DFT results

[r²SCAN+rVV10] La2Sb2TeS in P4mm: absorption of a small sphere in water (400 to 700 nm) = 17 μm²/μm³, absorption of a small sphere in water (700 to 1350 nm) = 7.8 μm²/μm³
[r²SCAN] Al4CoSc in Cmcm: absorption of a small sphere in water (400 to 700 nm) = 12 μm²/μm³, absorption of a small sphere in water (700 to 1350 nm) = 4.5 μm²/μm³
[r²SCAN] Al3Ir2Rh in P4/mmm: absorption of a small sphere in water (400 to 700 nm) = 16 μm²/μm³, absorption of a small sphere in water (700 to 1350 nm) = 6.6 μm²/μm³
[r²SCAN] Zr4C2SbP in P-6m2: absorption of a small sphere in water (400 to 700 nm) = 17 μm²/μm³, absorption of a small sphere in water (700 to 1350 nm) = 4.7 μm²/μm³
[r²SCAN] Sn2PtSr in P2_1/m: absorption of a small sphere in water (400 to 700 nm) = 19 μm²/μm³, absorption of a small sphere in water (700 to 1350 nm) = 9.5 μm²/μm³
[r²SCAN] Sn3Mg4 in Immm: absorption of a small sphere in water (400 to 700 nm) = 7.5 μm²/μm³, absorption of a small sphere in water (700 to 1350 nm) = 3.1 μm²/μm³
[r²SCAN] Hf2NbRu5B2 in P4/mbm: absorption of a small sphere in water (400 to 700 nm) = 6.7 μm²/μm³, absorption of a small sphere in water (700 to 1350 nm) = 2.2 μm²/μm³
[r²SCAN] Nb2Zr in P6_3/mmc: absorption of a small sphere in water (400 to 700 nm) = 9.9 μm²/μm³, absorption of a small sphere in water (700 to 1350 nm) = 3.5 μm²/μm³
[r²SCAN] In2CuY in I4/mmm: absorption of a small sphere in water (400 to 700 nm) = 15 μm²/μm³, absorption of a small sphere in water (700 to 1350 nm) = 3.9 μm²/μm³
[r²SCAN] Ru3Ta2Ti in P4/mmm: absorption of a small sphere in water (400 to 700 nm) = 7.1 μm²/μm³, absorption of a small sphere in water (700 to 1350 nm) = 6.0 μm²/μm³
[r²SCAN] ZnIr4Y2Ge3 in P-4m2: absorption of a small sphere in water (400 to 700 nm) = 16 μm²/μm³, absorption of a small sphere in water (700 to 1350 nm) = 5.7 μm²/μm³
[r²SCAN] Zn2NiHf in Cmcm: absorption of a small sphere in water (400 to 700 nm) = 15 μm²/μm³, absorption of a small sphere in water (700 to 1350 nm) = 5.8 μm²/μm³
[r²SCAN] MnB4 in Pnnm: absorption of a small sphere in water (400 to 700 nm) = 7.9 μm²/μm³, absorption of a small sphere in water (700 to 1350 nm) = 4.1 μm²/μm³
[r²SCAN] Ru2Nb3Ta2 in C2/m: absorption of a small sphere in water (400 to 700 nm) = 10 μm²/μm³, absorption of a small sphere in water (700 to 1350 nm) = 3.3 μm²/μm³
[r²SCAN] Co3FeHf2 in R-3m: absorption of a small sphere in water (400 to 700 nm) = 11 μm²/μm³, absorption of a small sphere in water (700 to 1350 nm) = 3.5 μm²/μm³
[r²SCAN] Cu2BaS3 in Immm: absorption of a small sphere in water (400 to 700 nm) = 24 μm²/μm³, absorption of a small sphere in water (700 to 1350 nm) = 13 μm²/μm³
[r²SCAN] Pd6Ba5Ge6 in Im-3m: absorption of a small sphere in water (400 to 700 nm) = 15 μm²/μm³, absorption of a small sphere in water (700 to 1350 nm) = 10 μm²/μm³
[r²SCAN] NiPd2B in Pmma: absorption of a small sphere in water (400 to 700 nm) = 17 μm²/μm³, absorption of a small sphere in water (700 to 1350 nm) = 4.3 μm²/μm³
[r²SCAN] CaAuSi in Imm2: absorption of a small sphere in water (400 to 700 nm) = 12 μm²/μm³, absorption of a small sphere in water (700 to 1350 nm) = 7.3 μm²/μm³
[r²SCAN] Ir2Rh3Cr3 in Immm: absorption of a small sphere in water (400 to 700 nm) = 8.4 μm²/μm³, absorption of a small sphere in water (700 to 1350 nm) = 2.8 μm²/μm³
[r²SCAN] CuPdMg2Ge2 in Ibam: absorption of a small sphere in water (400 to 700 nm) = 26 μm²/μm³, absorption of a small sphere in water (700 to 1350 nm) = 4.8 μm²/μm³
[r²SCAN] Zn4PdSr2Ge3 in P-4m2: absorption of a small sphere in water (400 to 700 nm) = 12 μm²/μm³, absorption of a small sphere in water (700 to 1350 nm) = 7.4 μm²/μm³
[r²SCAN] Sn2AuFr in Cmcm: absorption of a small sphere in water (400 to 700 nm) = 13 μm²/μm³, absorption of a small sphere in water (700 to 1350 nm) = 4.5 μm²/μm³
[r²SCAN] GaNi8 in I4/mmm: absorption of a small sphere in water (400 to 700 nm) = 16 μm²/μm³, absorption of a small sphere in water (700 to 1350 nm) = 3.7 μm²/μm³